formula, case, method, remark, ¹⁷O NMR quadrupolar coupling parameter C_Q [MHz]
amorphous InGaZnO4 cooled from the melt at 3 K/ps, "O atom (bonded to 2 In and 2 Zn; 3.09 Å from the defect) at an O vacancy holding one H (charge -1; as H on metal; the missing O was bonded to 2 In and 1 Ga; nearest metals Ga at 1.5 Å, In at 1.8 Å, In at 2.3 Å, Zn at 3.1 Å and Zn at 3.2 Å)", LAK on r²SCAN geometries, "such values missed their lab check; a learned potential made the glass; it may ionize in a larger cell; metals trap two of the electrons, and in HSE06 such forms are almost never as stable as charge +1", 2.24